First-principles data

Formula	Space group	Case	Theory	Remark	Result
Zn7S6Se	Imm2	-	GGA-PBEsol	-	m_e* 0.16 mₑ
BaSrPCl	P4/mmm	-	PET-OMat-S (machine-learned potential)	-	K_0 35 GPa
ZnSnO3 (zinc tin trioxide)	R3c	-	GGA-PBE	doubtful	direction-averaged hole mass m_h (harmonic mean) 2.403 mₑ
Zn4ZrSb2As2	P4/mmm	biaxially strained by +1.5% in the (001) plane	GGA-PBEsol	-	lattice parameter along the a axis 3.994 Å; cell parameter along the c axis 12.58 Å; density 6.173 g/cc; mean NN distance 2.668 Å; min. Zn–1NN distance 2.620 Å; maximum distance from Zn to its first-shell neighbors 2.824 Å
corundum-type lutetium sesquisulfide	-	-	TPSS	doubtful: the result may have an error that comes from the set-up or the analysis	computed minimum direct band gap 2.746 eV
ordered In0.6Ga0.2Al0.2P	Imm2	shear strain of +5.4% between the [100] and [010] directions	r²SCAN	-	m_e* 0.14 mₑ
ZnMnSeS	P3m1	biaxially strained by -0.8% in the (0001) plane	GGA-PBE	-	out-of-plane strain ε_⊥ for the (0001) orientation 0.639 %
PbTi2SnSe6	P4/mmm	-	GGA-PBEsol	-	cell volume per atom 24 A^3/atom
KZn2Al2	I4/mmm	-	LDA	-	lowest zone-centre optic mode frequency (negative when imaginary) 39.63 cm^-1
BaHgS2	R-3m	-	GGA-PBE	-	direction-averaged hole mass m_h (harmonic mean) 0.836 mₑ; C11 27.84 GPa; C12 19.05 GPa; C13 23.77 GPa; C33 70.07 GPa
ordered Sn0.25Ge0.375Si0.375	Pm	biaxially strained by -2.4% in the (001) plane	r²SCAN	-	strain energy per atom 14.96 meV/atom; mean biaxial stress (tension positive) -4.136 GPa
MgNi3O4	R-3m	at 3 GPa	GGA-PBEsol	-	total magnetic moment per atom 0.0 μ_B/atom